formula & case & functional & remark & result \\
\hline
(100)-oriented Si slab with a 2×1 reconstruction and every dimer atom singly terminated by Cl & one impact of a neutral 50 eV Ar atom, incident at 75° from the normal, on a line that passes 0.97 Å from Cl 1.9 Å above the top and 0.70 Å from Cl 1.9 Å above the top, slab at 0 K & r²SCAN molecular dynamics & one trajectory, not a mean & residual kinetic energy of the retained atoms when the run ends at 180 fs 1.91 eV; potential-energy increase ΔE$_{p}$ in the final frame, at 180 fs 3.63 eV; accumulated damping loss E$_{damp}$ to the surrounding solid at the last time step (t = 180 fs) 0.28 eV \\
amorphous Ga-Zn oxide (Ga:Zn = 1:5) & O atom (bonded to 4 Zn; 2.87 Å from the defect) at an O vacancy (charge 0; the missing O was bonded to 4 Zn; nearest metals Zn at 1.5 Å, Zn at 1.7 Å, Zn at 2.0 Å, Zn at 2.1 Å and Zn at 2.8 Å) & r2SCAN & such values missed their lab check; a learned potential made the glass & C_Q(¹⁷O) 1.76 MHz; η (EFG) 0.84 \\